Relaxed structures from a DFT study of Co at the coincidence interface of Cu(111) with N-terminated wurtzite AlN(000-1)

They can include metastable forms and reference structures, such as a clean host or a free molecule. Learned potentials proposed many of the starting structures, and made any amorphous part.

A periodic cell (Al36Cu88N36), relaxed in r2SCAN with the first 31 atoms held:
160
Lattice="8.849 2.1896 0 -6.3207 6.5687 0 0 0 24.7168" pbc="T T T"
N 1.268 1.197 20.802
N 4.221 1.946 20.802
N 7.165 2.668 20.793
N -0.849 3.388 20.788
N 2.096 4.128 20.802
N 5.052 4.867 20.788
N -2.939 5.585 20.788
N -0.002 6.317 20.793
N 2.95 7.044 20.793
Al 0.83 2.898 21.421
Al 3.788 3.657 21.421
Al -4.21 4.382 21.43
Al 6.73 4.368 21.43
Al -1.256 5.09 21.43
Al 1.677 5.837 21.444
Al -3.354 7.285 21.421
Al -0.411 8.023 21.444
Al 2.526 8.738 21.444
Cu -1.247 3.169 23.728
Cu 5.062 5.321 23.728
Cu -2.551 5.35 23.728
Cu -0.003 0.985 23.821
Cu 6.315 3.136 23.768
Cu 0.018 5.347 23.768
Cu 2.548 5.335 23.821
Cu -5.069 5.356 23.768
Cu -1.281 7.52 23.821
Cu 1.264 7.533 23.75
Cu 2.514 0.971 23.884
Cu 3.793 3.137 23.884
Cu 1.278 3.162 23.884
Cu -3.8 4.604 1.124
Cu -1.268 4.618 1.124
Cu 6.327 4.608 1.124
Cu -0.009 2.424 1.173
Cu 2.527 2.42 1.213
Cu 5.069 2.414 1.184
Cu 7.582 2.414 1.162
Cu 1.261 4.625 1.185
Cu 3.798 4.614 1.173
Cu -5.071 6.79 1.183
Cu -2.53 6.791 1.173
Cu 0.005 6.801 1.163
Cu 2.522 6.803 1.163
Cu -1.276 1.688 3.217
Cu 1.256 1.682 3.234
Cu 3.794 1.686 3.234
Cu 6.318 1.685 3.226
Cu -2.533 3.876 3.203
Cu -0.014 3.873 3.218
Cu 2.52 3.882 3.235
Cu 5.053 3.885 3.218
Cu -3.789 6.061 3.217
Cu -1.266 6.059 3.217
Cu 1.259 6.068 3.228
Cu 3.792 6.071 3.218
Cu 2.522 8.254 3.226
Cu -0.009 0.964 5.285
Cu 2.525 0.956 5.287
Cu -1.273 3.149 5.3
Cu 1.255 3.143 5.287
Cu 3.784 3.151 5.287
Cu 6.309 3.152 5.278
Cu -5.056 5.338 5.278
Cu -2.536 5.333 5.299
Cu -0.009 5.329 5.277
Cu 2.529 5.334 5.283
Cu 5.053 5.336 5.3
Cu -1.276 7.521 5.283
Cu 1.258 7.526 5.277
Cu 5.049 2.415 7.327
Cu 7.586 2.426 7.313
Cu 1.251 4.598 7.329
Cu -5.063 6.785 7.328
Cu -0.029 6.79 7.313
Cu 2.528 6.771 7.313
Cu 0.008 2.422 7.37
Cu 2.519 2.411 7.352
Cu -3.816 4.579 7.371
Cu -1.283 4.622 7.371
Cu 3.785 4.578 7.371
Cu 6.337 4.597 7.371
Cu -2.557 6.798 7.368
Cu 6.368 1.702 9.328
Cu 1.206 6.094 9.327
Cu 2.511 8.183 9.328
Cu 1.311 1.613 9.431
Cu 3.813 1.757 9.427
Cu -0.032 3.939 9.435
Cu 2.438 3.851 9.436
Cu 5.124 3.853 9.436
Cu -3.851 6.002 9.436
Cu -1.155 1.672 9.474
Cu -2.536 3.869 9.452
Cu 3.723 5.959 9.473
Cu -1.328 6.159 9.469
Cu 5.342 2.06 11.418
Cu 0.477 2.716 11.433
Cu 3.815 4.066 11.435
Cu -3.93 4.488 11.437
Cu 6.488 4.554 11.437
Cu -1.305 4.779 11.437
Cu 1.431 5.043 11.42
Cu -5.542 6.724 11.418
Cu -3.04 7.06 11.431
Cu 1.244 7.519 11.455
N 5.915 1.468 13.212
N 1.66 5.831 13.215
N 2.539 8.726 13.22
N 0.829 2.9 13.319
N 3.792 3.656 13.319
N -4.203 4.367 13.333
N 6.737 4.378 13.333
N -1.271 5.088 13.332
N -3.355 7.28 13.319
Al 7.181 2.678 13.822
Al -0.021 6.323 13.822
Al 2.951 7.023 13.822
Al 1.274 1.199 13.86
Al 4.216 1.947 13.859
Al -0.847 3.393 13.898
Al 2.097 4.121 13.86
Al 5.058 4.86 13.899
Al -2.946 5.582 13.897
N 7.172 2.662 15.75
N -0.002 6.325 15.749
N 2.942 7.039 15.75
N 1.266 1.199 15.774
N 4.22 1.941 15.773
N -0.842 3.394 15.804
N 2.1 4.128 15.773
N 5.055 4.856 15.805
N -2.949 5.587 15.804
Al 0.844 2.904 16.375
Al 3.787 3.641 16.375
Al 6.743 4.361 16.373
Al -1.258 5.104 16.372
Al 1.678 5.832 16.363
Al 4.627 6.562 16.372
Al -3.367 7.292 16.375
Al -0.415 8.022 16.364
Al 2.529 8.74 16.363
N 0.845 2.905 18.288
N 3.787 3.64 18.288
N 6.74 4.364 18.284
N -1.258 5.1 18.283
N 1.684 5.83 18.277
N 4.631 6.564 18.283
N -3.368 7.293 18.288
N -0.42 8.019 18.277
N 2.528 8.747 18.277
Al 1.265 1.202 18.884
Al 4.218 1.939 18.885
Al 7.164 2.665 18.881
Al -0.845 3.393 18.872
Al 2.102 4.128 18.885
Al 5.055 4.86 18.872
Al -2.945 5.586 18.872
Al 0.001 6.317 18.881
Al 2.948 7.046 18.881
